Calculated properties

a Co(0001) coating on Al-terminated V2AlC(0001) was studied in r2SCAN+rVV10 (remark: this method failed its lab check), where its ideal work of separation equals 3.95 J/m2, its work of adhesion (limited to the metal's work of cohesion) equals 3.95 J/m2 and its equilibrium wetting angle θeq equals 57 °.
Within DFT-r2SCAN, crystalline AuPt deposited on a-Al2O3, interfacial oxygen 2 nm⁻² (remark: a learned potential made the glass; this method failed its lab check) is found to have a WF_eff of 5.879 eV.
stannite-type Cu2CdGeTe4(110) covered by SiO2(100) (I-42d) was studied in r2SCAN+rVV10 with HSE06 band edges, where its VBM of SiO2 relative to Cu2CdGeTe4 equals -5.22 eV and its CBM of SiO2 relative to Cu2CdGeTe4 equals 2.08 eV.
Within r2SCAN+rVV10, Im-3m Ta(100) on Pmc21 AlInN2(010) [wurtzite (10-10)] (remark: this method failed a lab check: work of separation) is found to have an ideal work of separation of 3.17 J/m2.